First-principles data

## Ba2HgPSb [P-1], neutral interstitial O (O_i), 30-atom supercell, referenced to the pure elements
DFT (r2SCAN) results
defect formation enthalpy ΔHf: -2.7 eV